{"compound": "trigonal LaYO₃", "space_group": "P3m1, no. 156", "system": "+1.2% uniaxial strain along [1-100]", "method": "DFT-LDA", "ΔE vs. the undeformed cell [meV per atom]": 0.420, "uniaxial normal stress (compression negative) [GPa]": 0.736}
{"compound": "zinc-blende BAs", "system": "+1.12% shear strain between [001] and [110]", "method": "PET-OMat-S (machine-learned potential)", "ΔE vs. the undeformed cell [meV per atom]": 0.753, "shear stress [GPa]": 1.531}
{"compound": "ScCu3In2O6", "space_group": "C2/m", "system": "+2.4% biaxial strain in the (001) plane", "method": "MACE-MPA-0 (machine-learned potential)", "ΔE vs. the undeformed cell [meV per atom]": 7.917, "mean in-plane normal stress in the tension-positive convention [GPa]": 3.665}
{"compound": "monoclinic ordered Ga₀.₆₂₅Al₀.₃₇₅As₀.₅Sb₀.₅", "space_group": "Cm, no. 8", "system": "+2% uniaxial strain along [100]", "method": "DFT-LDA", "ΔE vs. the undeformed cell [meV per atom]": 3.292, "uniaxial normal stress (compression negative) [GPa]": 2.158}